Simulation summary

We ran r2SCAN+D3(BJ) on Rb₂K₂Sr₃CaBi₄ (Fmm2, #42) and found that its formation energy is -0.86 eV per atom. When Sc₂CF₂ (R3̄m, #166) (+0.75% biaxial strain in the (0001) plane) is calculated with rVV10, the calculated smallest direct gap is 1.401 eV. We ran hybrid DFT (HSE06) on Zn₂MoO₅ (C2, #5) (at 6 GPa) and found that its lattice constant a is 10.14 Å, its lattice constant b is 3.809 Å, its lattice constant c is 6.119 Å, its density is 5.452 g/cm³, its mean distance to the nearest neighbour is 1.858 Å and its mean distance from the Zn site to its 6 nearest neighbours is 2.156 Å. When LuAlCl₆ (C2, #5) is calculated with HSE06+D3, the calculated band gap is 6.19 eV. We ran hybrid DFT (HSE06) on ordered Hf₀.₅Zr₀.₅O₂ (Pc, #7) (+1% biaxial strain in the (001) plane, other dimensions held) and found that its calculated smallest direct gap is 5.799 eV. We ran DFT-PBEsol on KNa₂Au₃SbP (R3m, #160) and found that its lowest optical phonon at the zone centre (negative if imaginary) is 43.06 cm⁻¹. We ran PBEsol+SOC on TaMoIr2 (I-4m2) (on the lattice of TaFeIr2) and found that its density of states within about 0.2 eV of the Fermi level is 0.811 states/eV per atom. We ran DFT-PBEsol on K3CdH5 (I4/mcm) and found that its hole mass (harmonic mean over directions) is 2.046 m_e, its shear modulus (Hill average) is 12.02 GPa, its Young's modulus (Hill average) is 29.17 GPa, its elastic constant C11 is 27.58 GPa and its elastic constant C12 is 8.11 GPa. When ordered Sr₀.₅Ca₀.₅S₂ (P2/c, #13) is calculated with SCAN+rVV10, the calculated smallest direct gap is 2.353 eV. We ran PBEsol+U on Cd₃Mn₂SeTe₄ (I4̄m2, #119) (on the lattice of Cd3Zn2SeTe4) and found that its largest spin moment on one atom is 4.577 μB. When MgGa₂SiN₄ (I4̄2m, #121) is calculated with DFT (LDA) (remark: doubtful: it includes the strain energy of another functional's geometry), the formation energy is -1.07 eV per atom. We ran PET-OMAD-S (machine-learned potential) on BeCd₃S₂Se₂ (R3m, #160) and found that its bulk modulus is 60 GPa. We ran DFT-PBEsol on HfPdZnSi₂ (I4̄m2, #119) and found that its formation energy is -0.53 eV per atom. We ran PET-OMAD-S (machine-learned potential) on Ge₃Si₂C (I4̄m2, #119) (remark: without LO-TO splitting) and found that its highest zone-center phonon is 545 cm⁻¹. When MgTi₂C (R3m, #160) is calculated with MACE-MPA-0 (machine-learned potential), the elastic constant C44 is 34.15 GPa and the Poisson's ratio (Hill average) is 0.321. When MgSc₂Se₂Te₂ (P1, #1) is calculated with DFT (r2SCAN), the density is 3.745 g/cm³, the mean distance to the nearest neighbour is 2.636 Å, the lattice constant a is 6.095 Å, the lattice constant b is 6.224 Å, the lattice constant c is 7.508 Å and the mean distance from the Sc site to its 4 nearest neighbours is 2.682 Å.